Formula	Symmetry	Case	Theory	Remark	Result
diamond cubic Si	Fd-3m	C on Si's site next to interstitial H, charge 0, C3v symmetry, local vibrational mode: the 2nd highest of 4, a bend or wag of H across its bond to C, 2-fold degenerate	RPBE at r2SCAN's lattice	-	harmonic wavenumber (64-site cell, one k-point) 923 cm-1
amorphous SiO2 with 4.1 OH/nm²	-	band of the antisymmetric N-C stretch of CH3 bonded to N (mixed with the rock of CH3 bonded to N; one mode per cell) at the reacting site after the step O-H* + O-Hf(C5H5)(NMe2)2* → (O)2Hf(C5H5)(NMe2)* + HNMe2 (earlier: HfCp(NMe2)3 binds at O-H and loses NMe2 as HNMe2), 1.5 nm² surface cell	PBEsol	such values missed their lab check in r2SCAN+rVV10; one small patch, and a learned potential made the glass; the product may have lower forms	harmonic wavenumber 1136 cm-1